First-principles data

crystal, symmetry, system, method, remark, result
YCu3P2, P-3m1, -, r²SCAN, without LO-TO splitting, top zone-centre optical mode 291 cm^-1
NbSe2, C2/m, -, HSE06+D3(BJ), -, density of states N(E) averaged over approximately EF ± 0.4 eV 0.429 states/eV per atom; highest zone-center phonon frequency of the computed cell 337.6 cm^-1
RbNaLiP, R3m, -, GGA-PBEsol, -, formation enthalpy -0.4 eV/atom
Ruddlesden-Popper Ba2ZrO4, I4/mmm, "-4.5% biaxial strain in the (001) plane, other dimensions held", GW (G0W0 from r2SCAN), -, theoretical lowest direct bandgap 4.843 eV
LaAuZn2Sn, I4mm, -, WC, -, cell volume per atom 22 Å³/atom
HfZr3O8, P1, -, vdW-DF, -, average electron effective mass 1.56 m_e
CdGa2O4, Fd-3m, in the unit cell of ZnGa2O4, PET-OMat-S (machine-learned potential), -, lowest optical-branch frequency at the BZ center (negative for an imaginary mode) 127.1 cm^-1
InBSb2, P-4m2, -, TM, -, formation enthalpy 0.4 eV/atom
BaSrInAsO6, F-43m, -, r2SCAN+D3(BJ)-ATM, doubtful, average electronic part of the relative permittivity 4.405; polarization-averaged long-wavelength refractive index 2.099
Mg2LaZnP3, P63/mmc, -, PET-MAD-S 1.6 (machine-learned potential), -, Voigt–Reuss–Hill shear modulus 39.33 GPa; Young's modulus (Voigt–Reuss–Hill average) 97.39 GPa; single-crystal elastic constant C11 130.8 GPa; single-crystal elastic constant C12 35.38 GPa; single-crystal elastic constant C13 29.00 GPa; single-crystal elastic constant C33 111.8 GPa
WGe2, I4/mmm, -, optB88-vdW, -, cell volume per atom 16 Å³/atom
AgPbSb, F-43m, -, GGA-PBEsol, -, "speed of sound (longitudinal, polycrystalline) 3.086 km s⁻¹; polycrystalline transverse sound velocity 1.373 km s⁻¹; Debye temperature ΘD from the average sound velocity 154.5 K"